DFT results

* monoclinic CaGe2O5, vacancy on the O sublattice, crystallographic site 4e, x/a = 0, y/b = 0.07, z/c = 0.25: r²SCAN with HSE06 band edges (remark: further charges may be stable) ZPL (h⁺ capture at q = 0) 2.81 eV, reorganization energy for hole capture by the q = 0 defect 1.44 eV, mean energy of the phonons coupled to hole capture by a centre of charge 0 50 meV, HR factor S, lower limit (h⁺ capture, charge state 0) 28.8, classical barrier ΔEb for non-radiative hole capture in the 0 charge state 0.33 eV, emission maximum assuming radiative hole capture by a center of charge 0 1.37 eV